## iron disilicide (P4/mmm), titanium on the silicon site (TiSi), site fraction 1/16
r²SCAN+SOC results
substitution energy: 0.15 eV

## Ca4IrO6 (calcium iridium oxide) (R-3c), silver on the iridium site (AgIr), site fraction 1/4
rMS-RPBEl results
remark: doubtful: it includes the strain energy of another functional's geometry
substitution energy: 2.44 eV

## intermetallic Ti6IrPd (Pm-3), silver on the iridium site (AgIr), site fraction 1/4
PET-OMat-S (machine-learned potential) results
substitution energy: 2.35 eV

## ScHf2ZrN4 (scandium hafnium zirconium nitride) (P2/m), oxygen on the nitrogen site (ON) (next to 3 Hf, 1 Sc and 2 Zr), site fraction 1/16
r²SCAN+D3(BJ)-ATM results
substitution energy: -1.29 eV

## CaY2Se4 (calcium yttrium selenide) (Imma), chlorine on the selenium site (ClSe) (4-fold site), site fraction 1/32
PET-OMat-S (machine-learned potential) results
substitution energy: -0.94 eV

## Ge9Si7 (Cm), arsenic on the germanium site (AsGe) (site 8 of 9), site fraction 1/18
PET-OMAD-S (machine-learned potential) results
substitution energy: 0.44 eV

## WO3 (P212121), S substituting for O (site 3 of 3), 1 in 24
LDA results
remark: doubtful: it includes the strain energy of another functional's geometry
substitution energy: 3.75 eV

## Si11C (P3m1), germanium on the carbon site (GeC), site fraction 1/4
PET-OMAD-S (machine-learned potential) results
substitution energy: -2.46 eV